{"compound": "a-In-Ga-O (In:Ga = 1:1) containing an O_i defect", "method": "DFT (r2SCAN)", "remark": "a learned potential made the glass; not checked against measurements; it may sooner change its charge at some sites; a lower hop is often missed", "standard deviation over sites of the lowest single-hop barrier (charge -2, the spare oxide ion moves on) [eV]": 0.33}
{"compound": "monoclinic HfO2", "system": "C_O–Si_Hf complex, O site surrounded by 4 Hf atoms averaging 2.20 Å away, m_tot(q = 0) = 0 μB, m_tot(q = -1) = 1 μB", "method": "hybrid DFT (HSE06)", "remark": "it has rearranged away from the named sites; one charge is never the lowest (negative U); a lower electronic state was found; one vibration describes it poorly; the host also self-traps holes; such barriers missed their lab check, and real ones can be far lower", "classical hole-capture energy barrier from the crossing of the configuration-coordinate curves, initial charge -1 [eV]": 0.78}
{"compound": "Hf0.5Zr0.5O2:(Y,Mo) in the polar Pca2₁ phase, on 12.5% and 6.25% of cation sites respectively", "system": "zero stress, single Hf13Zr13Y4Mo2O64 SQS, homogeneous polarization switching via the tetragonal phase", "method": "r2SCAN+rVV10", "remark": "not checked against measurements; the tetragonal structure is distorted", "energy barrier to polarisation reversal, ΔE_b [meV per formula unit]": 26.2, "energy of the switched state referenced to the as-built state, dopants staying on the same sites [meV per formula unit]": 4.0, "half the switched polarization along c [μC/cm²]": 48.2}
{"compound": "adsorbed Ru(CO)4 splitting into adsorbed Ru(CO)3 and adsorbed CO on the Al-terminated (100) facet of RuAl, precovered with 7.4 CO nm⁻²", "system": "supercell area of 1.07 nm²", "method": "harmonic transition-state theory on RPBE//rev-vdW-DF2", "remark": "may be too fast, as any rise to the separated fragments isn't counted", "log₁₀ of the reaction probability per gas-surface collision at 300 °C, without blocking by the layer": -6.6}